{"formula": "surface decomposition of CNH* to CN* + H* on the Al termination of RuAl(100)", "xc": "harmonic transition-state theory on rev-vdW-DF2", "remark": "this method missed its lab check on barriers; a much lower path may exist", "log10 of the forward rate constant in s⁻¹ at 200 °C": 0.5, "log10 of the forward rate constant in s⁻¹ at 300 °C": 2.9, "log10 of the forward rate constant in s⁻¹ at 400 °C": 4.5, "common logarithm of the rate constant of the back reaction in s⁻¹ per site, at 300 °C and unit coverages": -1.6}
{"formula": "dissociation of adsorbed HCO into CH* and O* on Si-terminated t-MoSi2(112) (tetragonal)", "xc": "harmonic transition-state theory on rev-vdW-DF2", "remark": "this method missed its lab check on barriers", "log10 of the forward rate constant in s⁻¹ at 200 °C": 4.4, "log10 of the forward rate constant in s⁻¹ at 300 °C": 5.9, "log10 of the forward rate constant in s⁻¹ at 400 °C": 7.0}
{"formula": "reaction Ti(C6H6)2* → Ti(cyclo[CCHCHCHCHCH])(C6H6)* + H* on Si-terminated TiSi(210) (axes b < c < a)", "xc": "harmonic transition-state theory on RPBE//rev-vdW-DF2", "log10 of the forward rate constant in s⁻¹ at 200 °C": 1.2, "log10 of the forward rate constant in s⁻¹ at 300 °C": 3.0, "log10 of the forward rate constant in s⁻¹ at 400 °C": 4.2, "common logarithm of the rate constant of the back reaction in s⁻¹ per site, at 300 °C and unit coverages": 8.3, "log10 of the reactive sticking coefficient at 300 °C": -15.0}
{"formula": "H-transfer step from adsorbed CH2C(OH)CHCO to the Ru(0001) surface, CH2C(OH)CHCO* → CH2C(O)CHCO* + H*", "xc": "harmonic transition-state theory on optB88-vdW//rev-vdW-DF2", "remark": "the same calculation in rev-vdW-DF2 missed its lab check on barriers", "log10 of the forward rate constant in s⁻¹ at 200 °C": 9.1, "log10 of the forward rate constant in s⁻¹ at 300 °C": 9.7, "log10 of the forward rate constant in s⁻¹ at 400 °C": 10.2, "common logarithm of the rate constant of the back reaction in s⁻¹ per site, at 300 °C and unit coverages": 4.2, "log10 of the reactive sticking coefficient at 300 °C": 0.0}
{"formula": "reaction MoO2Br2* + Zn* → MoO2Br* + ZnBr* on Mo(110) precovered with 14.3 Zn per nm²", "case": "1.12 nm² cell", "xc": "harmonic transition-state theory on optB88-vdW//rev-vdW-DF2", "remark": "the same calculation in rev-vdW-DF2 missed its lab check on clean surfaces' barriers; the barrier may be too low, as DFT didn't follow the whole path; DFT didn't follow the whole path; may be too fast, as any rise to the separated fragments isn't counted", "log10 of the forward rate coefficient in s⁻¹ per surface site at 200 °C, for unit coverages of the reactants": 9.3, "log10 of the forward rate coefficient in s⁻¹ per surface site at 300 °C, for unit coverages of the reactants": 10.0, "log10 of the forward rate coefficient in s⁻¹ per surface site at 400 °C, for unit coverages of the reactants": 10.4}
{"formula": "reaction Ni(dmap)2* → Ni(dmap)* + dmap* on Ni-terminated δ-Ni2Si(100) (axes b < a < c)", "case": "dmap: 1-dimethylamino-2-propoxide", "xc": "harmonic transition-state theory on RPBE//rev-vdW-DF2", "remark": "DFT didn't follow the whole path", "log10 of the forward rate constant in s⁻¹ at 200 °C": 8.4, "log10 of the forward rate constant in s⁻¹ at 300 °C": 9.3, "log10 of the forward rate constant in s⁻¹ at 400 °C": 10.0, "common logarithm of the rate constant of the back reaction in s⁻¹ per site, at 300 °C and unit coverages": -6.8, "log10 of the reactive sticking coefficient at 300 °C": -6.6}
{"formula": "decomposition of CH2CHC* to CHCHC* and H* on the Sc/Si-terminated (010) surface of ScSi indexed with c < a < b", "xc": "harmonic transition-state theory on r²SCAN+rVV10//rev-vdW-DF2", "remark": "the same calculation in rev-vdW-DF2 missed its lab check on barriers", "log10 of the forward rate constant in s⁻¹ at 200 °C": 4.4, "log10 of the forward rate constant in s⁻¹ at 300 °C": 5.8, "log10 of the forward rate constant in s⁻¹ at 400 °C": 6.8, "common logarithm of the rate constant of the back reaction in s⁻¹ per site, at 300 °C and unit coverages": 3.1}
{"formula": "surface step NH2* + O* → NH* + OH* on the Al/Sc-terminated (111) face of Al3Sc", "xc": "harmonic transition-state theory on r²SCAN+rVV10//rev-vdW-DF2", "remark": "the same calculation in rev-vdW-DF2 missed its lab check on barriers", "log10 of the forward rate coefficient in s⁻¹ per surface site at 200 °C, for unit coverages of the reactants": 3.3, "log10 of the forward rate coefficient in s⁻¹ per surface site at 300 °C, for unit coverages of the reactants": 5.0, "log10 of the forward rate coefficient in s⁻¹ per surface site at 400 °C, for unit coverages of the reactants": 6.2, "common logarithm of the rate constant of the back reaction in s⁻¹ per site, at 300 °C and unit coverages": 9.1}
{"formula": "dissociation step *CH3N(C)CH2 → *CH3NC + *CH2 on the (111) facet of Ir", "xc": "harmonic transition-state theory on rev-vdW-DF2", "remark": "this method missed its lab check on barriers; the barrier may be too low, as DFT didn't follow the whole path", "log10 of the forward rate constant in s⁻¹ at 200 °C": 5.6, "log10 of the forward rate constant in s⁻¹ at 300 °C": 7.1, "log10 of the forward rate constant in s⁻¹ at 400 °C": 8.1, "common logarithm of the rate constant of the back reaction in s⁻¹ per site, at 300 °C and unit coverages": 4.5}
{"formula": "the reaction Cu(hfac)(vtms)* → Cu(hfac)* + vtms* on Al-terminated θ-CuAl2(001) precovered with 5.5 CH3 per nm²", "case": "1.83 nm² cell, hfac: hexafluoroacetylacetonate, vtms: vinyltrimethylsilane, SiC5H12", "xc": "harmonic transition-state theory on r²SCAN+rVV10//rev-vdW-DF2", "remark": "the same calculation in rev-vdW-DF2 missed its lab check on clean surfaces' barriers; the surface itself rearranges; the layer rearranges into a higher form than its reference, and a lower one may exist; it may split as it lands; the saddle has no imaginary mode on a rigid slab; may be too fast, as any rise to the separated fragments isn't counted; further bonds break past the saddle", "log10 of the forward rate constant in s⁻¹ at 200 °C": -0.6, "log10 of the forward rate constant in s⁻¹ at 300 °C": 2.0, "log10 of the forward rate constant in s⁻¹ at 400 °C": 3.8}
{"formula": "H-transfer step from adsorbed CH3OH to the Pt(111) surface, CH3OH* → CH3O* + H*", "xc": "harmonic transition-state theory on r²SCAN+rVV10//rev-vdW-DF2", "remark": "the same calculation in rev-vdW-DF2 missed its lab check on barriers", "log10 of the forward rate constant in s⁻¹ at 200 °C": 5.1, "log10 of the forward rate constant in s⁻¹ at 300 °C": 6.3, "log10 of the forward rate constant in s⁻¹ at 400 °C": 7.2, "common logarithm of the rate constant of the back reaction in s⁻¹ per site, at 300 °C and unit coverages": 8.3, "log10 of the reactive sticking coefficient at 300 °C": -3.6}
{"formula": "the reaction cyclo[C(CH2CH3)CH2CH2CHCH]* → EtCpH* + H* on Co/Si-terminated CoSi2(110)", "case": "EtCpH: 1-ethylcyclopentadiene", "xc": "harmonic transition-state theory on rev-vdW-DF2", "remark": "this method missed its lab check on barriers", "log10 of the forward rate constant in s⁻¹ at 200 °C": 6.9, "log10 of the forward rate constant in s⁻¹ at 300 °C": 7.9, "log10 of the forward rate constant in s⁻¹ at 400 °C": 8.6, "common logarithm of the rate constant of the back reaction in s⁻¹ per site, at 300 °C and unit coverages": 7.5}
{"formula": "dissociation of adsorbed SiCl2CH3 into SiClCH3* and Cl* on Si-terminated t-WSi2(112) (tetragonal)", "xc": "harmonic transition-state theory on r²SCAN+rVV10//rev-vdW-DF2", "remark": "the same calculation in rev-vdW-DF2 missed its lab check on barriers; no saddle, as the path falls straight to the products", "log10 of the forward rate constant in s⁻¹ at 200 °C": 9.8, "log10 of the forward rate constant in s⁻¹ at 300 °C": 10.2, "log10 of the forward rate constant in s⁻¹ at 400 °C": 10.4, "common logarithm of the rate constant of the back reaction in s⁻¹ per site, at 300 °C and unit coverages": 6.4}
{"formula": "the reaction chain-C6* → CCCCC* + C* on Ni/Si-terminated NiSi(111)", "case": "chain-C6: a chain of bare carbon atoms", "xc": "harmonic transition-state theory on rev-vdW-DF2", "remark": "this method missed its lab check on barriers; the surface itself rearranges", "log10 of the forward rate constant in s⁻¹ at 200 °C": -4.8, "log10 of the forward rate constant in s⁻¹ at 300 °C": -1.4, "log10 of the forward rate constant in s⁻¹ at 400 °C": 1.0, "common logarithm of the rate constant of the back reaction in s⁻¹ per site, at 300 °C and unit coverages": -0.6}
{"formula": "H-transfer step from adsorbed AlH2I to the Cu(111) surface, AlH2I* → AlHI* + H*", "xc": "harmonic transition-state theory on RPBE//rev-vdW-DF2", "log10 of the forward rate constant in s⁻¹ at 200 °C": 12.5, "log10 of the forward rate constant in s⁻¹ at 300 °C": 12.6, "log10 of the forward rate constant in s⁻¹ at 400 °C": 12.7, "log10 of the reactive sticking coefficient at 300 °C": 0.0}
{"formula": "bond scission in Co(CH2CHCH2)(CO)* to give Co(CO)* and CH2CHCH2* on the CoSi(100) slab terminated by Co and Si and precovered with silicon at 12.8 atoms/nm²", "case": "1.17 nm² cell", "xc": "harmonic transition-state theory on rev-vdW-DF2", "remark": "this method missed its lab check on clean surfaces' barriers; the surface itself rearranges; the layer rearranges into a higher form than its reference, and a lower one may exist", "log10 of the forward rate constant in s⁻¹ at 200 °C": 3.4, "log10 of the forward rate constant in s⁻¹ at 300 °C": 5.2, "log10 of the forward rate constant in s⁻¹ at 400 °C": 6.4, "common logarithm of the rate constant of the back reaction in s⁻¹ per site, at 300 °C and unit coverages": -0.9}